DFT results

| crystal | symmetry | case | method | remark | result |
|---|---|---|---|---|---|
| In/La co-substituted wurtzite AlN with cation-site fractions of 4.17% In and 4.17% La | - | fully relaxed, single Al44In2La2N48 SQS | r²SCAN | the same calculation in r2SCAN+rVV10 missed its lab check | squared thickness-mode coupling factor k_t² 5.9 % |
| gas-phase reaction SiH3(NiPr2) + NH3 → SiH3(NH2) + HNiPr2 | - | - | CCSD(T)//PBE0-D3(BJ) | not checked against measurements; the barrier from the reactants' complex may be much higher | one-step enthalpic barrier at 298 K, measured from the isolated reactants 119.4 kJ/mol |
| F at the Σ9 (221)[1-10] symmetric tilt grain boundary in fcc Rh | - | substituting for Rh 0.7 Å from the boundary plane, one solute atom per 0.87 nm² | r²SCAN | this method missed its lab check | segregation energy relative to a substitutional site in bulk Rh (negative = favorable segregation) -1.09 eV |
| hexagonal Os | P63/mmc | free-standing 1.16 nm diameter [10-10] nanowire, periodic cell of 36 atoms, current parallel to the wire, at 300 K | PBEsol + non-self-consistent spin-orbit coupling on rescaled r²SCAN geometries | not checked against measurements; functionals differ widely on its moments | ballistic conductance G with a rigid -0.2 eV shift of the Fermi level 5.38 G₀; ballistic conductance G with a rigid -0.1 eV shift of the Fermi level 5.90 G₀; ballistic conductance G with a rigid +0.1 eV shift of the Fermi level 5.67 G₀; ballistic conductance G with a rigid +0.2 eV shift of the Fermi level 6.72 G₀ |
| W(110) (clean surface) | - | reaction HfCp(OMe)3 → HfC8H12O3* + H* + H* (in which further bonds part too; HfCp(OMe)3 = (cyclopentadienyl)trimethoxohafnium), surface cell area 1.13 nm², p = 10 Pa | transition-state theory on rev-vdW-DF2//r²SCAN+rVV10 | this method missed its lab check on sticking probabilities; with estimated vibrations | Arrhenius activation energy at 250 °C, relative to the adsorbed state 0.35 eV; log10 of the rate constant from the adsorbed state in s⁻¹ at 250 °C 8.5; log10 of the reaction probability per impingement at T = 250 °C 0.0 |
| the Σ75 (7-51)[11-2] symmetric tilt grain boundary in diamond-cubic Si | - | - | HSE06 | from thin grains and few k-points, so it can be tenths of an eV off | computed Eg 1.41 eV; position of the highest occupied level relative to the bulk valence band edge -0.07 eV; lowest unoccupied level relative to the bulk conduction band minimum 0.21 eV |
| the aqueous oxidation of the Ge-Si bond of Ge(SiH3)(OH)2-SiH3 (a cluster model of SiGe) by HOCl | - | 3 further explicit waters, etchant at 1 mol/L, multistep oxidation | LC-ωPBE-D3(BJ)/SMD//B3LYP-D4 | this method missed its lab check | Gibbs free energy of association of the separated reactants into the reactant complex at 25 °C 13.3 kJ/mol; G_rel of the 1st TS (Si–O formation with 2-fold H transfer, 25 °C, separated reactants as reference) 60.9 kJ/mol; G_rel of the first intermediate (uncleaved bond) at 25 °C, referenced to the free reactants 55.0 kJ/mol; Gibbs energy of the second intermediate relative to the separated reactants (with the bond whole, 25 °C) 46.5 kJ/mol; Gibbs energy of the third transition state relative to the separated reactants (Ge-O forms, Ge-Si breaks and O-Cl breaks, 25 °C) 82.7 kJ/mol; Gibbs energy ΔG of the post-reactive complex relative to the reactants at infinite separation (25 °C) -373.9 kJ/mol |
| B2H6 adsorbed at the bare (100) facet of TiN | - | coverage 0.86 × 10¹⁴ cm⁻², molecular state | rev-vdW-DF2 | the same calculation in r2SCAN+rVV10 missed its lab check | adsorption energy (negative if bound) -0.45 eV |
| amorphous InGaZnO4 with 6.9 OH/nm² | - | reaction O-H* + HfCl4 → O-HfCl3* + HCl, surface cell area 1.16 nm², p = 10 Pa | transition-state theory on HSE06-D3(BJ)//r²SCAN+rVV10 | r2SCAN+rVV10 missed its lab check on sticking probabilities; includes a rearrangement of the surface; one patch of a glass that a learned potential made; the adsorbed molecule has a nearly broken bond; the slab has a lower form | log10 of the net rate per site in s⁻¹ at 150 °C, ignoring competing reactions -5.0; log10 of the net rate per site in s⁻¹ at 250 °C, ignoring competing reactions -1.2; log10 of the net rate per site in s⁻¹ at 350 °C, ignoring competing reactions 1.1; log10 of the net rate per site in s⁻¹ at 450 °C, ignoring competing reactions 2.7 |
| freestanding (010)-oriented ZrO2 thin film 2 cation layers thick, cut from the ferroelectric orthorhombic Pca2_1 phase | - | polarization along c, H2O adsorbed on both sides, 2 per side per 27 Å² surface cell | one-shot HSE06 on r²SCAN+rVV10 orbitals and geometries | the same calculation in r2SCAN+rVV10 missed its lab check | surface formation energy (mean of both faces, relative to the crystal and free H2O at 0 K) -0.02 J m⁻² |
| amorphous-phase Ga2O3 | - | O atom (bonded to 2 Ga; to 3 Ga without the defect; 1.43 Å from the defect) at interstitial H (charge -1; as a hydroxyl; nearest metals Ga at 2.5 Å, Ga at 2.6 Å, Ga at 2.6 Å, Ga at 2.7 Å and Ga at 3.0 Å) | r²SCAN | not checked against measurements; a learned potential made the glass; metals trap two of the electrons, and in HSE06 such forms are almost never as stable as charge +1; without the cell's charged background, about 0.2 eV higher per unit of positive charge; with the core hole its sign may differ | initial-state O 1s binding energy relative to the average for oxygen in the defect-free film -0.57 eV; defect-induced initial-state shift in the O 1s binding energy of the same atom -1.40 eV |
| amorphous SiBCN with 8% H (modelled as Si28B24N54C8H10) | - | reaction Si-N + HF → Si-F + H-N of one molecule with one Si-N bond, at one 1.67 Å bond picked as typical, with the attacked Si bonded to 3 N and 1 C, and the leaving N to 3 Si at angles of 124° and 140° to the bond | rev-vdW-DF2 on r²SCAN+rVV10 geometries | the same calculation in r2SCAN+rVV10 missed its lab check on reaction energies; the glass is a bond-switching model; other bonds change too; this glass's gap and easiest reactions may be those of defects; the molecule falls apart with no barrier; the attacked bond doesn't fully break | reaction energy ΔE referenced to the isolated molecule and the bare glass, negative if favorable 0.28 eV |
| the reactant complex of the gas-phase reaction HfCl4 + SiH3NHSiH3 → Hf(N(SiH3)2)Cl3 + HCl | - | singlet; second reactant: a molecular model of an imide bridge; surface modeled: silicon nitride | PW6B95-D3(BJ)//ωB97X-D3(BJ) | not checked against measurements | H(298 K) − ΣH(free reactants, 298 K) -63.3 kJ/mol |
| H-passivated Ge(100)-2×1 surface made up of H–Ge–Ge–H dimers | - | band of the antisymmetric deformation of CH3 bonded to N (mixed with the antisymmetric deformation of CH3 bonded to C; scissor of CH2 bonded to C and N; the higher in wavenumber of 2 such; 4 modes per cell) at the reacting site after the step Ge-H* + Hf(NEtMe)4 → Ge-Hf(NEtMe)3* + HNEtMe, lateral cell size 1.3 nm² | rev-vdW-DF2 | the product may have lower forms | ω_harm (intensity-weighted mean) 1458 1/cm |
| amorphous In-Ga-Zn-O (In:Ga:Zn = 3:1:2) | - | Zn atom (bonded to 4 O; 2.43 Å from the defect) at interstitial H (charge -1; as H on metal; nearest metals In at 1.7 Å, Zn at 2.4 Å, Zn at 2.4 Å, Zn at 2.5 Å and In at 2.8 Å) | r²SCAN | such values missed their lab check; a learned potential made the glass; usually not the lowest form at this charge | ⁶⁷Zn NQCC (C_Q) 26.4 MHz; asymmetry parameter η of the electric field gradient tensor 0.11 |
| bare ruthenium (0001) substrate | - | band of the Hf-Cl stretch of Cl bonded to Hf (one mode per cell) at the reacting site after the step HfCl4 → HfCl3* + Cl*, lateral cell size 1.0 nm² | r²SCAN+rVV10 | such values missed their lab check in r2SCAN+rVV10; the product may have lower forms | ν̃_harm 372 1/cm |
| pristine C54-TiSi2(001) | - | reaction Ru(tmm)(CO)3 → Ru(tmm)(CO)2* + CO* (Ru(tmm)(CO)3 = tricarbonyl(trimethylenemethane)ruthenium) at a full inhibitor layer of acetic acid (bound by AcOH → C2H3O2* + H*; 3.2 per nm²), less one molecule per cell,, lateral cell area: 1.57 nm² | rev-vdW-DF2//r²SCAN+rVV10 | not checked against measurements; a spectator ligand has slipped on or left its metal; from a constrained structure, not a true saddle; the slab has a lower form | TS energy relative to separated reactants 0.02 eV; transition-state energy difference between the inhibited and uninhibited surfaces (inhibited − uninhibited, each at its best site) 2.28 eV |
| cubic HfN | Fm-3m | Pt on the Hf site (Pt_Hf) | optB86b-vdW on r²SCAN geometries | not checked against measurements | solution energy of Pt relative to bulk Pt and bulk Hf 5.00 eV |
| gas-phase ion-pair formation e⁻ + SeMe(NCO) → Se(NCO)⁻ + CH3⁺ + e⁻ | - | - | PBE0-D3(BJ)//ωB97X-D3(BJ) | not checked against measurements | thermodynamic threshold (T = 0 K) 10.05 eV |
| one Fe atom on free-standing pristine graphene | - | - | HSE06+rVV10 on r²SCAN+rVV10 geometries | the same calculation in r2SCAN+rVV10 missed its lab check | E_ads at the most favorable site, referenced to the isolated atom, positive for binding 0.14 eV; penetration transition-state energy vs. free atom 8.25 eV |
| adatom of H on free-standing monolayer WS2 (2H) under 2% biaxial compression | - | - | rev-vdW-DF2 | the same atoms are lower as another defect; such values missed their lab check | transition level ε(+/0) measured from the VBM 0.81 eV; transition level ε(+/0) measured down from the CBM 1.06 eV; (+1/0) transition level referenced to vacuum -5.03 eV |
| reaction FeO(g) + e⁻ → Fe⁺(g) + O⁻(g) + e⁻ | - | - | B2GP-PLYP-D3(BJ)//ωB97X-D3(BJ) | not checked against measurements; the double hybrid and the other functionals disagree; a ground state's spin is unsure | thermodynamic threshold (T = 0 K) 9.79 eV |
| cleavage of cyclo[CH(SiH2)CHCHCHCH]* to give C5H5* and SiH2* over Si-terminated PtSi(011) (unit cell with b < a < c) | - | - | RPBE//rev-vdW-DF2 | not checked against measurements | reaction energy for separately adsorbed reactants and products 0.41 eV |
| O vacancy with 2 La in place of 2 Hf beside it near the interface of monoclinic HfO2(001) on amorphous SiO2 | - | located in the monoclinic-phase HfO2, 0.7 Å off interface #1 | HSE06 | one site in one model | M_tot (spin) for charge state -1 1 Bohr magnetons; maximum Hirshfeld spin moment on a single atom (La), charge state -1 0.39 Bohr magnetons |